First-principles data

DFT (r2SCAN) gives an O atom (bonded to 3 In and 1 Ga; 3.03 Å from the defect) at an O vacancy (charge +2; the missing O was bonded to 3 In and 1 Ga; nearest metals In at 2.4 Å, In at 2.6 Å, Ga at 2.7 Å, In at 3.0 Å and Zn at 3.6 Å) in amorphous InGaZnO4 of low density (4.75 g/cm³) (remark: not checked against measurements; a learned potential made the glass; the structure isn't a minimum in HSE06; includes a lasting rearrangement of the glass; without the cell's charged background, about 0.2 eV higher per unit of positive charge; with the core hole its sign may differ) an O 1s binding energy shift without final-state effects, relative to the O average in the defect-free film of 0.93 eV and a change in the atom's initial-state O 1s binding energy on introducing the defect of 0.52 eV.

DFT (r2SCAN) predicts that an O atom (bonded to 1 In, 1 Ga and 1 Zn; to 1 In, 2 Ga and 1 Zn without the defect; 2.74 Å from the defect) at an O vacancy (charge +2; the missing O was bonded to 2 In and 1 Zn; nearest metals Zn at 2.0 Å, In at 2.3 Å, In at 2.6 Å, Ga at 3.2 Å and Zn at 3.3 Å) in amorphous In-Ga-Zn-O (In:Ga:Zn = 3:1:2) (remark: not checked against measurements; a learned potential made the glass; without the cell's charged background, about 0.2 eV higher per unit of positive charge; with the core hole its sign may differ) has an O 1s binding energy shift without final-state effects, relative to the O average in the defect-free film of 0.52 eV and a change in the atom's initial-state O 1s binding energy on introducing the defect of 0.11 eV.

DFT (r2SCAN) gives an O atom (bonded to 2 In, 1 Ga and 1 Zn; to 1 In, 1 Ga and 1 Zn without the defect; 3.69 Å from the defect) at an O vacancy (charge +2; the missing O was bonded to 1 In, 1 Ga and 2 Zn; nearest metals Zn at 2.4 Å, Zn at 2.4 Å, Ga at 2.6 Å, Zn at 3.3 Å and Ga at 3.4 Å) in amorphous In-Ga-Zn-O (In:Ga:Zn = 1:1:2) (remark: not checked against measurements; a learned potential made the glass; includes a lasting rearrangement of the glass; without the cell's charged background, about 0.2 eV higher per unit of positive charge; with the core hole its sign may differ) an O 1s binding energy shift without final-state effects, relative to the O average in the defect-free film of -0.32 eV and a change in the atom's initial-state O 1s binding energy on introducing the defect of -0.06 eV.

DFT (r2SCAN) gives an O atom (bonded to 2 In and 1 Ga; 3.40 Å from the defect) at an O vacancy (charge +2; the missing O was bonded to 2 In and 1 Ga; nearest metals In at 2.0 Å, In at 2.4 Å, Ga at 2.6 Å, Ga at 3.0 Å and Ga at 3.4 Å) in amorphous In-Ga-Zn-O (In:Ga:Zn = 3:2:1) (remark: not checked against measurements; a learned potential made the glass; without the cell's charged background, about 0.2 eV higher per unit of positive charge; with the core hole its sign may differ) an O 1s binding energy shift without final-state effects, relative to the O average in the defect-free film of 0.21 eV and a change in the atom's initial-state O 1s binding energy on introducing the defect of 0.02 eV.

DFT (r2SCAN) predicts that an O atom (bonded to 2 In and 1 Ga; 3.21 Å from the defect) at an O vacancy (charge +2; the missing O was bonded to 2 In and 1 Ga; nearest metals In at 2.1 Å, Ga at 2.4 Å, In at 2.8 Å, In at 3.1 Å and In at 3.5 Å) in amorphous In-Ga oxide (In:Ga = 3:1) (remark: not checked against measurements; a learned potential made the glass; includes a lasting rearrangement of the glass; without the cell's charged background, about 0.2 eV higher per unit of positive charge; with the core hole its sign may differ) has an O 1s binding energy shift without final-state effects, relative to the O average in the defect-free film of 0.48 eV and a change in the atom's initial-state O 1s binding energy on introducing the defect of 0.32 eV.

DFT (r2SCAN) predicts that an O atom (bonded to 3 In and 1 Ga; 2.68 Å from the defect) at an O vacancy holding one H (charge +1; as H on metal; the missing O was bonded to 4 In; nearest metals In at 2.0 Å, In at 2.1 Å, In at 2.2 Å, In at 2.8 Å and In at 3.7 Å) in amorphous In-Ga-Zn-O (In:Ga:Zn = 4:1:1) (remark: not checked against measurements; a learned potential made the glass; without the cell's charged background, about 0.2 eV higher per unit of positive charge; with the core hole its sign may differ) has an O 1s binding energy shift without final-state effects, relative to the O average in the defect-free film of 0.11 eV and a change in the atom's initial-state O 1s binding energy on introducing the defect of -0.05 eV.

DFT (r2SCAN) gives an O atom (bonded to 3 In and 1 Ga; 3.57 Å from the defect) at an O vacancy holding one H (charge -1; as H on metal; the missing O was bonded to 1 In and 2 Ga; nearest metals Ga at 1.9 Å, Ga at 2.0 Å, In at 2.2 Å, In at 3.1 Å and Ga at 3.2 Å) in amorphous In-Ga mixed oxide with a molar In-to-Ga ratio of 1:1 (remark: not checked against measurements; a learned potential made the glass; it may ionize in a larger cell; metals trap two of the electrons, and in HSE06 such forms are almost never as stable as charge +1; without the cell's charged background, about 0.2 eV higher per unit of positive charge; with the core hole its sign may differ) an O 1s binding energy shift without final-state effects, relative to the O average in the defect-free film of 0.37 eV and a change in the atom's initial-state O 1s binding energy on introducing the defect of -0.20 eV.

DFT (r2SCAN) predicts that an O atom (bonded to 1 In and 3 Zn; 3.86 Å from the defect) at interstitial H (charge +1; as a hydroxyl; nearest metals Zn at 2.5 Å, Zn at 2.5 Å, Zn at 2.6 Å, Zn at 2.6 Å and Zn at 2.6 Å) in amorphous In-Zn mixed oxide with a molar In-to-Zn ratio of 1:3 (remark: not checked against measurements; a learned potential made the glass; includes a lasting rearrangement of the glass; without the cell's charged background, about 0.2 eV higher per unit of positive charge; with the core hole its sign may differ) has an O 1s binding energy shift without final-state effects, relative to the O average in the defect-free film of 0.25 eV and a change in the atom's initial-state O 1s binding energy on introducing the defect of 0.57 eV.

DFT (r2SCAN) predicts that an O atom (bonded to 1 Ga and 3 Zn; 3.68 Å from the defect) at an O vacancy holding two H (charge +2; as one H on metal and a hydroxyl; the missing O was bonded to 1 Ga and 2 Zn; nearest metals Ga at 1.8 Å, Zn at 1.9 Å, Zn at 2.9 Å, Ga at 3.3 Å and Zn at 3.4 Å) in amorphous In-Ga-Zn oxide (In:Ga:Zn = 1:1:4) (remark: not checked against measurements; a learned potential made the glass; without the cell's charged background, about 0.2 eV higher per unit of positive charge; with the core hole its sign may differ) has an O 1s binding energy shift without final-state effects, relative to the O average in the defect-free film of 0.48 eV and a change in the atom's initial-state O 1s binding energy on introducing the defect of 0.06 eV.

DFT (r2SCAN) predicts that an O atom (bonded to 2 In and 1 Ga; 3.26 Å from the defect) at an O vacancy holding one H (charge -1; as H on metal; the missing O was bonded to 2 In and 1 Zn; nearest metals Ga at 1.1 Å, Zn at 1.8 Å, Zn at 2.0 Å, In at 3.3 Å and Zn at 3.4 Å) in amorphous In-Ga-Zn-O (In:Ga:Zn = 3:1:1) (remark: not checked against measurements; a learned potential made the glass; it may ionize in a larger cell; metals trap two of the electrons, and in HSE06 such forms are almost never as stable as charge +1; without the cell's charged background, about 0.2 eV higher per unit of positive charge; with the core hole its sign may differ) has an O 1s binding energy shift without final-state effects, relative to the O average in the defect-free film of -0.09 eV and a change in the atom's initial-state O 1s binding energy on introducing the defect of -0.38 eV.

DFT (r2SCAN) gives an O atom (bonded to 1 In and 3 Zn; 3.55 Å from the defect) at an O vacancy (charge +2; the missing O was bonded to 4 Zn; nearest metals Zn at 1.9 Å, Zn at 2.0 Å, Zn at 2.1 Å, Zn at 2.5 Å and Zn at 2.9 Å) in amorphous In-Zn mixed oxide with a molar In-to-Zn ratio of 1:5 (remark: not checked against measurements; a learned potential made the glass; without the cell's charged background, about 0.2 eV higher per unit of positive charge; with the core hole its sign may differ) an O 1s binding energy shift without final-state effects, relative to the O average in the defect-free film of 0.28 eV and a change in the atom's initial-state O 1s binding energy on introducing the defect of -0.35 eV.

PBEsol on HSE06 geometries gives the model's only O atom bonded to two Si and one Zn in the amorphous SiO2 in a stack of amorphous SiO2 on amorphous InGaZnO4 (remark: atoms' shifts narrowly missed their lab check; one small model of the interface; includes this model's interface dipole) an initial-state O 1s binding energy minus the mean value inside amorphous InGaZnO₄ of 0.08 eV.